Calculated properties

- Sr4Ni4Sn7Si [#8]: AM05 calculated band gap 0.00 eV
- uranium dodecaboride (UB12) [#225], (001) surface, t_film = 3.7 Å: r2SCAN+rVV10 density of states within about 0.2 eV of the Fermi level 0.589 states/eV per atom
- La2Ag2Al3 [#12], silicon dopant on an aluminum site (Si_Al) (5-fold site), 1 out of 12: HSE12s density of states within about 0.4 eV of the Fermi level 0.501 states/eV per atom
- Ba2YS3, (010) film, about 13 Å thick (on the ordered crystal's own axes), with Te for the outermost S: r²SCAN calculated band gap 0.00 eV
- VW2GeSi5 [Fmm2], (100) surface, 4.5 Å film: HSE (remark: doubtful: it includes the strain energy of another functional's geometry) surface energy 2.26 J/m2
- NaBH3 [#2], (010) surface, t_film = 12.7 Å: HISS electron affinity 0.57 eV
- LaIrSbO [P4/nmm]: HSEsol+SOC calculated band gap 0.00 eV
- CdZn3Se4 [#25], neutral zinc vacancy (V_Zn) (site 1 of 2), periodic cell with 32 atoms: r²SCAN mean outward shift of the defect site's first shell of neighbours -0.087 Å, largest shift of a host atom 0.145 Å
- ScCuOS [#129], (100) surface, t_film = 10.8 Å: HISS (remark: doubtful: the cells may differ in a second way, such as a distortion that only some of them made, so their differences needn't come from the stated change) ionization energy 5.00 eV
- Ba2GaSe [#63], (100) surface, t_film = 9.4 Å: r²SCAN density of states within about 0.2 eV of the Fermi level 0.699 states/eV per atom
- Mg2TeCl2 [#166], bismuth dopant on a tellurium site (Bi_Te), 1 out of 7: r2SCAN+D4 substitution energy 2.42 eV
- TaMnRuGa [#216]: PBEsol+SOC density of states within about 0.2 eV of the Fermi level 0.852 states/eV per atom, largest spin moment on one atom 0.895 μB, largest orbital moment on one atom, in size 0.041 μB
- MoRh2 [#62], (001) surface, t_film = 4.1 Å: BEEF-vdW (remark: doubtful: it includes the strain energy of another functional's geometry) surface energy 2.70 J/m2
- TaGaOCl4 [#5], isolated sheet, 2-layer slab: rVV10 cleavage energy 0.28 J/m2
- Cs4HF3 [#221]: r2SCAN+rVV10 calculated widest gap near the Fermi level 2.973 eV, calculated gap between filled and empty levels 2.973 eV
- antifluorite magnesium germanide [#225], vanadium dopant on a magnesium site, 1 out of 32: r²SCAN net spin moment of the cell 3 μB, largest spin moment on one atom 2.499 μB
- Y3Pt2Cd4 [C2/m]: PET-OMAD-S (machine-learned potential) elastic Debye temperature 208.5 K
- ZrTa7C4 [#156]: HSE volume 14.1 Å³/atom
- Sr5AgO6 [#12]: MACE-MPA-0 (machine-learned potential) lowest optical phonon at the zone centre (negative if imaginary) 57.43 cm⁻¹
- W4IrCuAl10 [#123], neutral iridium-on-tungsten antisite (Ir_W) (site 1 of 3), periodic cell with 32 atoms: r²SCAN density of states within about 0.4 eV of the Fermi level 0.391 states/eV per atom
- TaNb2Ge2 [#127]: HSEsol density of states within about 0.2 eV of the Fermi level 0.439 states/eV per atom
- Mg5Zn2O7 [#71]: SevenNet-l3i5 (machine-learned potential) energy of formation -2.30 eV/atom
- SrPbCdO2Cl2 [#8], iodine dopant on a chlorine site (I_Cl) (next to 2 Cd and 2 Sr), 1 out of 8: HSE calculated widest gap near the Fermi level 4.017 eV, calculated gap between filled and empty levels 4.017 eV
- TiTa2NbC4 [P4mm], (110) surface, 11.0 Å film: r²SCAN surface energy 1.73 J/m2